Compound  Symmetry  System  Functional  Remark  Result
BaCuZn2  R-3m  -  PBEsol  -  electronic density of states near the Fermi level (within about 0.4 eV) 0.635 states/eV per atom
CrIn2Se4  Imma  neutral In on the Cr site, 28-atom simulation cell, with respect to the elemental phases  r2SCAN+rVV10  doubtful: it includes the strain energy of another functional's geometry  E_form 0.6 eV